Computed values

DFT (r2SCAN) predicts that SmRh<sub>3</sub> [#194] has a nearest-neighbour spacing d(Rh–Rh) of 2.62 Å and a shortest Sm–Rh bond length of 3.02 Å.

DFT (r2SCAN) predicts that Hf<sub>2</sub>Fe<sub>5</sub>AlB<sub>2</sub> [#127] has a shortest Fe–B bond length of 2.12 Å, a shortest Hf–B bond length of 2.49 Å and a shortest Fe–Al bond length of 2.54 Å.

r2SCAN+U predicts that RbPuVF6 [Imma] has a shortest V–F bond length of 2.07 Å, a shortest Pu–F bond length of 2.32 Å and a shortest Rb–F bond length of 2.96 Å.

DFT (r2SCAN) gives Co5NiPt2 [Pbam] a nearest-neighbour spacing d(Co–Co) of 2.54 Å and a shortest Ni–Pt bond length of 2.54 Å.

DFT (r2SCAN) gives TaAu3Zn2 [P4/mmm] a shortest Au–Zn bond length of 2.75 Å and a shortest Ta–Au bond length of 2.87 Å.

r2SCAN+U gives monoclinic Ba2LaCrO6 [No. 12] a shortest Cr–O bond length of 1.86 Å, a shortest La–O bond length of 2.34 Å and a shortest Ba–O bond length of 2.82 Å.

DFT (r2SCAN) predicts that Mo3Se3I [R-3] has a shortest Mo–Se bond length of 2.56 Å and a shortest Mo–I bond length of 2.80 Å.

DFT (r2SCAN) gives La2IrPd3As4 [P-4m2] a shortest Pd–As bond length of 2.49 Å, a shortest Ir–As bond length of 2.55 Å and a shortest La–Ir bond length of 3.32 Å.

DFT (r2SCAN) gives ZrTaGa [#129] a nearest-neighbour spacing d(Ta–Ta) of 2.75 Å, a shortest Ta–Ga bond length of 2.79 Å and a shortest Zr–Ga bond length of 2.82 Å.

DFT (r2SCAN) predicts that ZrMn<sub>3</sub>Ni<sub>12</sub> [#123] has a shortest Mn–Ni bond length of 2.49 Å, a nearest-neighbour spacing d(Ni–Ni) of 2.50 Å and a shortest Zr–Ni bond length of 2.55 Å.

DFT (r2SCAN) predicts that Na<sub>3</sub>Sr<sub>2</sub>PdO<sub>6</sub> [#12] has a shortest Pd–O bond length of 2.02 Å, a shortest Na–O bond length of 2.30 Å and a shortest Sr–O bond length of 2.46 Å.

DFT (r2SCAN) predicts that Hf<sub>2</sub>GaAl [#38] has a shortest Ga–Al bond length of 2.58 Å, a shortest Hf–Ga bond length of 2.82 Å and a shortest Hf–Al bond length of 2.83 Å.

r2SCAN+U gives ZrVO<sub>4</sub> [#14] a shortest V–O bond length of 1.90 Å and a shortest Zr–O bond length of 2.05 Å.

DFT (r2SCAN) predicts that Y<sub>2</sub>Ni<sub>3</sub>ZnSi<sub>4</sub> [#115] has a shortest Ni–Si bond length of 2.28 Å, a shortest Zn–Si bond length of 2.42 Å and a shortest Y–Si bond length of 3.00 Å.

DFT (r2SCAN) predicts that Sr2ZnSn2 [C2/m] has a shortest Zn–Sn bond length of 2.77 Å, a shortest Sr–Zn bond length of 3.38 Å and a shortest Sr–Sn bond length of 3.40 Å.

DFT (r2SCAN) gives TlCd<sub>3</sub>(CO<sub>3</sub>)<sub>4</sub> [#155] a shortest C–O bond length of 1.28 Å, a shortest Cd–O bond length of 2.25 Å and a shortest Tl–O bond length of 2.52 Å.

DFT (r2SCAN) gives Fe6CoRh [P4/mmm] a shortest Fe–Co bond length of 2.47 Å, a nearest-neighbour spacing d(Fe–Fe) of 2.47 Å and a shortest Fe–Rh bond length of 2.53 Å.

DFT (r2SCAN) gives InTi<sub>4</sub>S<sub>8</sub> [#216] a shortest Ti–S bond length of 2.38 Å and a shortest In–S bond length of 2.45 Å.

DFT (r2SCAN) gives Ca<sub>2</sub>Ir<sub>5</sub>InSi<sub>2</sub> [#127] a shortest Ir–Si bond length of 2.38 Å, a shortest Ca–Si bond length of 2.81 Å and a shortest Ir–In bond length of 2.82 Å.

DFT (r2SCAN) gives AgRhSe4 [P2/m] a nearest-neighbour spacing d(Se–Se) of 2.43 Å, a shortest Rh–Se bond length of 2.48 Å and a shortest Ag–Se bond length of 2.54 Å.

DFT (r2SCAN) predicts that Tl2Cu3AcF12 [R-3m] has a shortest Cu–F bond length of 1.88 Å, a shortest Tl–F bond length of 2.58 Å and a shortest Ac–F bond length of 2.60 Å.

DFT (r2SCAN) gives YSc2Cu4Ge2Si2 [Immm] a shortest Cu–Si bond length of 2.43 Å, a nearest-neighbour spacing d(Ge–Ge) of 2.46 Å, a shortest Sc–Si bond length of 2.83 Å and a shortest Y–Ge bond length of 2.86 Å.

DFT (r2SCAN) predicts that Ag<sub>2</sub>Zn<sub>5</sub>Al [#55] has a shortest Ag–Zn bond length of 2.71 Å, a shortest Zn–Al bond length of 2.72 Å and a nearest-neighbour spacing d(Zn–Zn) of 2.72 Å.

DFT (r2SCAN) predicts that La6NiRu2 [C2/m] has a shortest La–Ru bond length of 2.65 Å and a shortest La–Ni bond length of 2.84 Å.